GaN10Sc8Y [P2/m, no. 10] by DFT-PBEsol => formation energy referenced to the R-3m phases of Sc4GaN5 and Sc4YN5 19.77 meV atom⁻¹